Calculated properties

With HSE06 hybrid DFT, we obtain for a neutral selenium-site vacancy (4-fold site) in KRbSe$_5$ (Cm) (vs. pure elements, 28 atoms/cell) (remark: doubtful: it includes the strain energy of another functional's geometry) a defect formation enthalpy ΔH$_f$ of 1.4 eV.

Calculations on neutral interstitial lithium in Lu$_2$Ba$_2$O$_5$ (Ima2) (vs. pure elements, 36 atoms/cell) with r2SCAN+D3(BJ) yield a defect formation enthalpy ΔH$_f$ of 0.9 eV.

Calculations on a neutral barium-site vacancy (site 2 of 2) in Fe$_2$HfBa$_3$O$_9$ (P$\bar{3}$m1) (vs. pure elements, 30 atoms/cell) with BLYP (remark: doubtful: it includes the strain energy of another functional's geometry) yield a defect formation enthalpy ΔH$_f$ of 7.2 eV.

With DFT (PBEsol), we obtain for a neutral scandium interstitial in AlGaScN$_3$ (Cmc2$_1$) (vs. pure elements, 24 atoms/cell) a defect formation enthalpy ΔH$_f$ of 4.0 eV.

With r2SCAN meta-GGA, we obtain for a neutral cobalt-site vacancy in Ni$_6$CoMn (C2/m) (vs. pure elements, 32 atoms/cell) a defect formation enthalpy ΔH$_f$ of 1.8 eV.

With MACE-MPA-0 (machine-learned potential), we obtain for a neutral tellurium interstitial in Zn$_2$Cd$_4$MgTe$_7$ (Imm2) (vs. pure elements, 28 atoms/cell) a defect formation enthalpy ΔH$_f$ of 1.7 eV.

With DFT (PBEsol), we obtain for a neutral Ca-on-Ba antisite (4-fold site) in Ba3CaMg (Cmcm) (30-atom cell, from the pure elements) a defect formation enthalpy ΔH$_f$ of 0.0 eV.

With DFT (PBEsol), we obtain for a neutral aluminum-site vacancy (8-fold site) in Al$_3$NiPt$_4$Y$_2$ (P$\bar{4}$m2) (vs. pure elements, 30 atoms/cell) a defect formation enthalpy ΔH$_f$ of 2.5 eV.

With WC, we obtain for a neutral B-on-Se antisite in a sheet of BSe (36-atom cell, B-rich) (remark: doubtful: it includes the strain energy of another functional's geometry) a defect formation enthalpy ΔH$_f$ of 2.5 eV.

Calculations on a neutral gold-on-antimony antisite defect in Ga$_2$Au$_2$Sb (P6$_3$/mmc) (vs. pure elements, 30 atoms/cell) with DFT (PBEsol) yield a defect formation enthalpy ΔH$_f$ of 0.2 eV.

With r2SCAN+D3(BJ), we obtain for a neutral bromine-site vacancy in vanadium(II) bromide (VBr$_2$) (P$\bar{3}$m1) (27-atom supercell, V-rich conditions) (remark: not the ground state) a defect formation enthalpy ΔH$_f$ of 2.0 eV.

Calculations on a neutral scandium-site vacancy (site 1 of 3) in AuSc$_5$Mg$_4$ (P4/mmm) (vs. pure elements, 40 atoms/cell) with BLYP (remark: doubtful: it includes the strain energy of another functional's geometry) yield a defect formation enthalpy ΔH$_f$ of 1.0 eV.

With DFT (PBEsol), we obtain for a neutral gallium-site vacancy (next to 4 N) in Ga$_2$InN$_2$As (P3m1) (vs. pure elements, 48 atoms/cell) (remark: doubtful) a defect formation enthalpy ΔH$_f$ of 3.3 eV.

With DFT (PBEsol), we obtain for a neutral Cu vacancy (site 2 of 2) in Cu6Zn6In (C2/m) (26-atom cell, from the pure elements) a defect formation enthalpy ΔH$_f$ of 1.0 eV.

Calculations on a neutral Ca-on-Ag antisite (next to 5 Ag, 3 Ca and 4 Zn) in Ca2Ag5Zn5 (Pmmm) (24-atom cell, from the pure elements) with PET-OMat-S (machine-learned potential) yield a defect formation enthalpy ΔH$_f$ of 0.8 eV.

Calculations on a neutral sulfur-site vacancy in In$_2$ZnSSe$_3$ (P1) (vs. pure elements, 35 atoms/cell) with HSE06 hybrid DFT yield a defect formation enthalpy ΔH$_f$ of 2.2 eV.

Calculations on a neutral palladium-on-niobium antisite defect (site 1 of 2) in PdNb$_3$Ti$_4$ (Pmmm) (vs. pure elements, 32 atoms/cell) with r2SCAN+D3(BJ) (remark: doubtful: it includes the strain energy of another functional's geometry) yield a defect formation enthalpy ΔH$_f$ of -1.5 eV.

With PET-OMat-S (machine-learned potential), we obtain for a neutral scandium-site vacancy (site 2 of 4) in GaSc$_7$N$_8$ (C2/m) (vs. pure elements, 32 atoms/cell) a defect formation enthalpy ΔH$_f$ of 9.0 eV.

Calculations on a neutral titanium-on-nickel antisite defect (8-fold site) in Ni$_2$TiTe$_3$ (P2$_1$/m) (vs. pure elements, 24 atoms/cell) with HSE06 hybrid DFT (remark: doubtful: it includes the strain energy of another functional's geometry) yield a defect formation enthalpy ΔH$_f$ of -1.4 eV.

With MACE-MPA-0 (machine-learned potential), we obtain for a neutral gallium-on-aluminum antisite defect in AlGa$_2$Zr (I$\bar{4}$m2) (vs. pure elements, 36 atoms/cell) a defect formation enthalpy ΔH$_f$ of 0.0 eV.

With r2SCAN+D3(BJ)+SOC, we obtain for neutral interstitial carbon in IrBa (P6$_3$/mmc) (32-atom supercell, Ba-rich conditions) (remark: doubtful: it includes the strain energy of another functional's geometry) a defect formation enthalpy ΔH$_f$ of 0.9 eV.

Calculations on a neutral tin interstitial in SnCa$_3$ (P6$_3$/mmc) (24-atom supercell, Sn-rich conditions) with SG4 (remark: doubtful: it includes the strain energy of another functional's geometry) yield a defect formation enthalpy ΔH$_f$ of -0.3 eV.

With BEEF-vdW, we obtain for a neutral titanium-site vacancy (7-fold site) in CoIr$_2$Ti$_4$ (R$\bar{3}$m) (vs. pure elements, 28 atoms/cell) (remark: doubtful: it includes the strain energy of another functional's geometry) a defect formation enthalpy ΔH$_f$ of 2.3 eV.

Calculations on a neutral arsenic-on-antimony antisite defect (site 4 of 4) in Al$_5$GaAs$_2$Sb$_4$ (P3m1) (vs. pure elements, 48 atoms/cell) with HSE06 hybrid DFT (remark: doubtful: it includes the strain energy of another functional's geometry) yield a defect formation enthalpy ΔH$_f$ of -0.6 eV.

Calculations on a neutral iridium-on-molybdenum antisite defect in Co$_4$Ir$_2$MoTa (Amm2) (vs. pure elements, 32 atoms/cell) with PET-OMat-S (machine-learned potential) yield a defect formation enthalpy ΔH$_f$ of 1.0 eV.

With DFT (PBEsol), we obtain for a neutral strontium-site vacancy in Rh$_4$YSr$_2$Sb$_3$ (P$\bar{4}$m2) (vs. pure elements, 30 atoms/cell) a defect formation enthalpy ΔH$_f$ of 3.2 eV.

Calculations on a neutral Ga vacancy (site 6 of 8) in Ga8TeSe6S (P3m1) (48-atom cell, from the pure elements) with r2SCAN+rVV10 yield a defect formation enthalpy ΔH$_f$ of 1.5 eV.

With r2SCAN+D3(BJ)-ATM, we obtain for a neutral In-on-Rh antisite in MgRh2In (P4/mmm) (32-atom cell, from the pure elements) a defect formation enthalpy ΔH$_f$ of 1.2 eV.

Calculations on a neutral tin-site vacancy (site 2 of 6) in ZnSn$_6$CdO$_8$ (Pm) (vs. pure elements, 32 atoms/cell) with r2SCAN meta-GGA (remark: doubtful: it includes the strain energy of another functional's geometry) yield a defect formation enthalpy ΔH$_f$ of 1.4 eV.

Calculations on a neutral nitrogen-site vacancy (site 2 of 4) in NbTi$_4$ZrN$_6$ (P2/m) (vs. pure elements, 24 atoms/cell) with DFT (PBEsol) (remark: doubtful) yield a defect formation enthalpy ΔH$_f$ of 2.6 eV.

Calculations on a neutral Ca interstitial in CaH2O2 (P-3m1) (70-atom cell, from the pure elements) with HSE06 hybrid DFT (remark: doubtful: it includes the strain energy of another functional's geometry) yield a defect formation enthalpy ΔH$_f$ of 3.3 eV.

Calculations on a neutral bismuth-site vacancy in BiGaSr (Pnma) (vs. pure elements, 24 atoms/cell) with PET-OMat-S (machine-learned potential) yield a defect formation enthalpy ΔH$_f$ of 1.3 eV.